tetragonal Al5Sb3As2 [I-4m2]
functional: PET-MAD-S 1.6 (machine-learned potential)
elastic constant C44: 43.61 GPa
Poisson's ratio (Hill average): 0.256
Vickers hardness (empirical estimate): 5.001 GPa
longitudinal speed of sound in a polycrystal: 5.003 km/s
transverse speed of sound in a polycrystal: 2.866 km/s
elastic Debye temperature: 316.9 K